Simulation summary

Crystal	Symmetry	Functional	Electron effective mass m* [mₑ]
Na2LiGaP2	No. 72	r²SCAN	0.69